{"compound": "NiSi3P4", "space_group": "I-42m, tetragonal", "system": "+1.5% biaxial strain in the (110) plane, other dimensions held", "method": "DFT (PBEsol)", "mean NN distance [angstrom]": 2.209, "d_min(P–first shell) [angstrom]": 2.160, "maximum first-shell bond length around phosphorus [angstrom]": 2.309}
{"compound": "In2TeSe", "system": "sheet, +1.5% biaxial strain in its plane", "method": "r2SCAN meta-GGA", "mean NN distance [angstrom]": 2.762, "distance between the outermost atomic planes [angstrom]": 5.354, "d_min(Se–first shell) [angstrom]": 2.708, "maximum first-shell bond length around selenium [angstrom]": 2.708}
{"compound": "Li4AgBr5", "space_group": "R-3m", "system": "on the lattice of Li4AgCl5", "method": "DFT (PBE)", "mean NN distance [angstrom]": 2.607, "average distance from the Br site to its 6 nearest neighbors [angstrom]": 2.628}
{"compound": "Pb3Si5", "space_group": "P3m1", "system": "+3% shear strain between [11-20] and [1-100]", "method": "rev-vdW-DF2", "mean NN distance [angstrom]": 2.489, "d_min(Si–first shell) [angstrom]": 2.319, "maximum first-shell bond length around silicon [angstrom]": 2.354}
{"compound": "ordered Hf0.2Ti0.8N", "space_group": "Immm, orthorhombic", "system": "+2.4% shear strain between [010] and [001]", "method": "DFT (PBE)", "mean NN distance [angstrom]": 2.133, "d_min(N–first shell) [angstrom]": 2.116, "maximum first-shell bond length around nitrogen [angstrom]": 2.209}
{"compound": "intermetallic Fe2Co3Pd3", "space_group": "P-4m2, tetragonal", "system": "on the lattice of Fe2Co3Ni3", "method": "DFT (PBE)", "mean NN distance [angstrom]": 2.458, "average distance from the Pd site to its 12 nearest neighbors [angstrom]": 2.514}
{"compound": "Ga-I", "system": "-4.5% biaxial strain in the (001) plane, other dimensions held", "method": "DFT (PBEsol)", "mean NN distance [angstrom]": 2.407, "d_min(Ga–first shell) [angstrom]": 2.407, "maximum first-shell bond length around gallium [angstrom]": 2.664}
{"compound": "intermetallic MgCu2", "space_group": "I4/mmm, tetragonal", "system": "+3% uniaxial strain along [100], other dimensions held", "method": "DFT (PBE)", "mean NN distance [angstrom]": 2.620, "d_min(Cu–first shell) [angstrom]": 2.550}